Calculated properties

4-cation-layer rutile (P42/mnm) TiO2(110) slab in vacuum, 2 adsorbed NH3 per face in a 2×1 cell (38 Å²) by PBEsol on r²SCAN+rVV10 geometries (remark: not checked against measurements; these methods wrongly put other TiO2 phases below rutile) -> energy with respect to bulk rutile (P42/mnm) and gas-phase NH3 at 0 K -23.8 meV per cation